Calculations on Al on Mg's site next to B on Mg's site in MgO (Fm-3m) (charge +2, Cs symmetry, local vibrational mode: the 2nd highest of 4) with r2SCAN (remark: its lab check passed, but had no case like this) yield a harmonic frequency of 1152 1/cm, an ω_harm (78-site cell, 1 k-point) of 1146 1/cm, a harmonic LVM frequency for ¹⁰B instead of ¹¹B at the defect B site of 1193 1/cm and a harmonic wavenumber after ¹⁶O → ¹⁸O isotopic substitution of one oxygen atom 1.41 Å from the defect's boron of 1143 1/cm.
Calculations on the band of the umbrella of CH3 bonded to Al (the higher in wavenumber of 2 such; 4 modes per cell) at the reacting site after the step O-SiMe3* + Al2Me6 → O-Al2Me5* + SiMe4 (earlier: SiMe3(NMe2) binds at O-H and loses NMe2 as HNMe2) on hydroxylated α-Al2O3(0001), with 15.3 bridging OH per nm² (1.4 nm² cell) with PBEsol (remark: such values missed their lab check in r2SCAN+rVV10; the product may have lower forms) yield an intensity-weighted average harmonic wavenumber of 1150 1/cm.
With rev-vdW-DF2, we obtain for the band of the O-H stretch of hydrogen-bonded OH bonded to Si (one mode per cell) at the reacting site after the step O-SiMe3* + MgCp2 → O-Mg(C5H5)* + Si(C5H5)Me3 (earlier: SiMe3(NMe2) binds at O-H and loses NMe2 as HNMe2) on α-cristobalite SiO₂(101) surface with 4.9 single silanol groups per nm² (computational cell 1.6 nm² in area) (remark: such values missed their lab check in r2SCAN+rVV10; the product may have lower forms) a harmonic vibrational frequency of 3381 1/cm.
With HSE06 at r²SCAN's lattice, we obtain for the Sn-N pair (SnIn–NO) in bixbyite In₂O₃ (charge +1, C1 symmetry, local vibrational mode: the only one) (remark: its lab check passed, but had no case like this; may lie within the host's longitudinal optical band) a harmonic frequency of 658 1/cm.